Experiment gives BN (cubic, F-43m) an electron affinity of -0.3 eV.
Task: estimate the HSE06@PBE result for the w-boron nitride (112̄0) surface (d_slab = 5.1 Å).
Answer: CBM depth below vacuum 2.04 eV

Task: estimate the DFT-r2SCAN result for a two-dimensional (2D) nanosheet of antimony telluride [#166] (3 ML).
Answer: CBM depth below vacuum 4.29 eV

Task: estimate the DFT-PBE result for the (11-20) surface of ScAlCTe [R3m] (3.8 Å film).
Answer: CBM depth below vacuum 3.70 eV

Q: What does AM05 give for the HInO₂ (100) surface [#31] (d_slab = 9.9 Å)?
A: The CBM depth below vacuum is 4.75 eV.

In experiments on Ta2O5 (phase not stated), the electron affinity is 3.3 eV.
Q: What does vdW-DF give for the tantalum pentoxide (010) surface [#65] (d_slab = 13.0 Å)?
A: The CBM depth below vacuum is 4.61 eV.

Measurements on TiO2 (phase not stated) find an electron affinity of 4 eV.
Q: What does DFT-PBE give for the baddeleyite-type titanium dioxide (100) surface [#14] (d_slab = 4.7 Å)?
A: The CBM depth below vacuum is 5.26 eV.

Q: What does HSE06@PBE give for the SSe₂Y₂ (112̄0) surface [#187] (d_slab = 6.6 Å)?
A: The CBM depth below vacuum is 2.85 eV.

Task: estimate the RPBE+D3 result for the Al₂In₂N₃P (010) surface [#8] (d_slab = 5.3 Å).
Answer: CBM depth below vacuum 4.23 eV

Task: estimate the HSE06@PBE result for the indium(I) chloride (001) surface [#63] (d_slab = 13.4 Å).
Answer: CBM depth below vacuum 3.09 eV

As measured, GaN (P63mc) has an electron affinity of 4.1 eV.
Q: What does DFT-r2SCAN give for the zinc blende gallium nitride (110) surface [#216] (d_slab = 14.6 Å)?
A: The CBM depth below vacuum is 3.97 eV.

Task: estimate the optB88-vdW result for a two-dimensional (2D) nanosheet of BiInSe₃ [#12] (2 ML).
Answer: CBM depth below vacuum 5.40 eV

Task: estimate the vdW-DF-cx result for a two-dimensional (2D) nanosheet of AsGeSe [#52] (3 ML).
Answer: CBM depth below vacuum 4.09 eV